Simulation summary

r²SCAN run on Sc2InSb [I-4m2] finished: C_abs/V of a small sphere in water (400–700 nm) = 12 μm²/μm³, C_abs/V of a small sphere in water (700–1350 nm) = 5.0 μm²/μm³
r²SCAN run on Ba3Ni4Ga2 [C2/m] finished: C_abs/V of a small sphere in water (400–700 nm) = 22 μm²/μm³, C_abs/V of a small sphere in water (700–1350 nm) = 6.3 μm²/μm³
r²SCAN run on BaPdPtSn [R3m] finished: C_abs/V of a small sphere in water (400–700 nm) = 31 μm²/μm³, C_abs/V of a small sphere in water (700–1350 nm) = 4.7 μm²/μm³
r²SCAN run on SrScAu2 [P4/mmm] finished: C_abs/V of a small sphere in water (400–700 nm) = 24 μm²/μm³, C_abs/V of a small sphere in water (700–1350 nm) = 8.6 μm²/μm³
r²SCAN run on Pa2BeB10 [Pbam] finished: C_abs/V of a small sphere in water (400–700 nm) = 12 μm²/μm³, C_abs/V of a small sphere in water (700–1350 nm) = 7.2 μm²/μm³
r²SCAN run on LaMg2PtSi [I4mm] finished: C_abs/V of a small sphere in water (400–700 nm) = 18 μm²/μm³, C_abs/V of a small sphere in water (700–1350 nm) = 4.6 μm²/μm³
r²SCAN run on Y5AuZn2 [I4/mcm] finished: C_abs/V of a small sphere in water (400–700 nm) = 30 μm²/μm³, C_abs/V of a small sphere in water (700–1350 nm) = 4.4 μm²/μm³
r²SCAN run on Ba3Mg9Zn2 [Immm] finished: C_abs/V of a small sphere in water (400–700 nm) = 23 μm²/μm³, C_abs/V of a small sphere in water (700–1350 nm) = 5.1 μm²/μm³